## bare RuAl(110), C atom (bonded to H and 2 C, and to Al and Ru of the surface; one of 2 alike) of intact adsorbed RuCp2, coverage 1.00 per nm²
r2SCAN ΔSCF on r2SCAN+rVV10 geometries results
remark: not checked against measurements; partly dissociated, with a bond stretched by over 18%; at best metastable, as a reacted form is lower
E<sub>B</sub>(C 1s) + Φ(adsorbate-free surface) − E<sub>B</sub>(C 1s, C bonded to H, 2 C and Ru in RuCp2 gas): -0.94 eV
initial-state part of the C 1s shift (relative to C bonded to H, 2 C and Ru in gaseous RuCp2, after adding the adsorbate-free surface's work function): 1.63 eV
final-state (screening) part of the C 1s shift (relative to C bonded to H, 2 C and Ru in gaseous RuCp2, after adding the adsorbate-free surface's work function): -2.57 eV

## α-Ga<sub>2</sub>O<sub>3</sub> (R-3c) doped with W on 1.56% of the Ga sites (6.5×10²⁰ cm⁻³), periodic dopants in charge state q = 0, undoped lattice parameters from r2SCAN, w/o SOC
TASK on r2SCAN geometries results
remark: not checked against measurements
theoretical mean energy of the majority-spin W d level in the gap relative to the VBM: 3.80 eV
theoretical bottom of the majority-spin W d level in the gap, above the valence band edge: 3.77 eV
theoretical top of the majority-spin W d level in the gap above the valence band edge: 3.87 eV
occupation of the in-gap W d level in the majority-spin channel: 100 %
W character of the majority spin in-gap W d level: 79 %

## amorphous multicomponent oxide with In, Ga and Zn cations in a mole ratio of 2:1:3, In atom (neighbours O at 2.09, 2.12, 2.17 and 2.19 Å; H at 1.80 Å; nearest metal In at 3.29 Å; 1.8 Å from the defect) at an O vacancy holding one H (charge -1; as H on metal; the missing O was bonded to 3 In and 1 Zn; nearest metals In at 2.0 Å, Zn at 2.4 Å, In at 2.4 Å, In at 2.5 Å and Zn at 2.9 Å)
LAK ΔSCF on r2SCAN geometries results
remark: not checked against measurements; a learned potential made the glass; metals trap two of the electrons, and in HSE06 such forms are almost never as stable as charge +1; includes a lasting rearrangement of the glass; without the cell's charged background, about 0.2 eV higher per unit of positive charge
In 3d core-level binding energy shift relative to the In average in the defect-free film: 0.39 eV

## decomposition of surface-bound SiH<sub>3</sub>Cl to surface-bound SiH<sub>2</sub>Cl and H on Si-terminated IrSi(011) (b < a < c) bearing an F precoverage of 5.1 per nm², lateral cell area: 1.57 nm²
harmonic transition-state theory on r2SCAN+rVV10//rev-vdW-DF2 results
remark: the same calculation in rev-vdW-DF2 missed its lab check on clean surfaces' barriers; it may split as it lands
log10 of the rate constant of the forward reaction in s⁻¹ at 200 °C: 11.7
log10 of the rate constant of the forward reaction in s⁻¹ at 300 °C: 11.7
log10 of the rate constant of the forward reaction in s⁻¹ at 400 °C: 11.8

## beta-silicon nitride, Hf–Hf complex (Hf<sub>Si</sub>–Hf<sub>Si</sub>), minimum-energy configuration at every charge state
DFT-HSE06 results
remark: the supercell may bias an open shell's anisotropy; it may have changed its form; not checked against measurements
CTL (-1/-2) referenced to the valence band edge, cell volume changed hydrostatically by +1.5%: 4.812 eV
Fermi level above E<sub>V</sub> at which the stable charge state changes between -1 and -2, with +2% biaxial strain in the (001) plane: 4.715 eV

## am-Ga<sub>2</sub>O<sub>3</sub>, O atom (bonded to 3 Ga; 2.48 Å from the defect) at an O vacancy holding one H (charge -1; as H on metal; the missing O was bonded to 3 Ga; nearest metals Ga at 2.0 Å, Ga at 2.0 Å, Ga at 2.6 Å, Ga at 2.7 Å and Ga at 3.0 Å)
DFT-r2SCAN results
remark: not checked against measurements; a learned potential made the glass; metals trap two of the electrons; without the cell's charged background, about 0.2 eV higher per unit of positive charge; with the core hole its sign may differ
initial-state chemical shift of the O 1s binding energy from its mean in the defect-free film: 0.03 eV
initial-state ΔBE(O 1s) vs. the same atom without the defect: -0.27 eV

## Mg-Ta co-doped m-ZrO<sub>2</sub> (P21/c), 3.12 cat% Mg and 6.25 cat% Ta, σ = 0, single SQS configuration, Zr<sub>29</sub>Ta<sub>2</sub>MgO<sub>64</sub>
r2SCAN+rVV10 results
remark: not checked against measurements
relative energy (polar Pca2_1 phase = 0): -33.4 meV per formula unit

## amorphous In-Ga-Zn oxide (In:Ga:Zn = 1:1:2), mean spectrum of 8 random O atoms, defect-free, quenched sample 7, 1 eV broadening, energy scale calibrated to ZnO's measured peak
LAK with a full core hole on r2SCAN geometries results
remark: such values missed their lab check; a learned potential made the glass
leading-edge position of the O K-edge XAS at σ<sub>abs</sub> = 0.25 Mb: 531.95 eV
O K-edge absorption centroid position in the 528–548 eV window: 538.64 eV
1st peak energy in O K-XANES (of 2 peaks): 534.4 eV
O K-edge photoabsorption peak location (no. 2 of 2): 537.8 eV

## SiO<sub>2</sub> on Si(001) under 1.5% in-plane biaxial tension, Si atom (bonded to 3 Si at 2.37 to 2.48 Å; 2.1 Å from the defect's centre; 8.6 Å into the Si from the interface) at a Si vacancy (charge +1; spin moment 1 μB; 7.6 Å into the Si from the interface) in a stack
PBEsol ΔSCF on HSE06 geometries results
remark: atoms' shifts narrowly missed their lab check; one small model of the interface; the frozen core made Si's shifts 12% too large in test molecules
initial-state part of ΔE<sub>B</sub>(Si 2p) w.r.t. the mean E<sub>B</sub> of interior sites in the Si with the defect absent: 0.81 eV
ΔBE(Si 2p), final-state term, w.r.t. mean line inside defect-free Si: -0.43 eV

## rhombohedral lanthanum aluminate (R-3c), N-on-O substitution (N<sub>O</sub>), C1-symmetric defect with net charge +3
DFT-r2SCAN results
average distance between the defect N atom and 2 neighboring O atoms: 1.481 Å
total spin moment m<sub>spin</sub>: 0 μB

## the gas-phase ligand exchange MoO2(acac)2 + SiH(CH3)3 → MoH(O)2(acac) + Si(CH3)3(OC(CH3)(CHC(CH3)(O))), acac: acetylacetonate
transition-state theory with Eckart tunneling on r2SCAN-D4//ωB97X-D3(BJ) results
remark: not checked against measurements; part of the path wasn't followed, so the barrier may be higher
log10 of the high-pressure-limit rate constant (cm³ molecule⁻¹ s⁻¹) at 100 °C: -34.4
log10 of the high-pressure-limit rate constant (cm³ molecule⁻¹ s⁻¹) at 200 °C: -30.5
log10 of the high-pressure-limit rate constant (cm³ molecule⁻¹ s⁻¹) at 300 °C: -27.9
log10 of the high-pressure-limit rate constant (cm³ molecule⁻¹ s⁻¹) at 400 °C: -26.0

## (101)-oriented alpha-cristobalite SiO<sub>2</sub> with 4.9 Q3 Si-OH surface sites per nm², band of the Si-O stretch of O bonded to Hf and Si (mixed with the umbrella of SiH3 bonded to O; antisymmetric Hf-O stretch of O bonded to Hf and Si; the lower in wavenumber of 2 such; one mode per cell) at the reacting site after the step Hf-O-H* + SiH3(NiPr2) → Hf-O-SiH3* + HNiPr2 (earlier: HfCl4 binds at O-H and loses Cl as HCl, then H2O replaces the grafted group's Cl with OH, releasing HCl (three times)), A<sub>cell</sub> = 1.6 nm²
r2SCAN+rVV10 results
remark: not checked against measurements; the product may have lower forms
IR intensity per cell with the field normal to the surface: 360 km/mol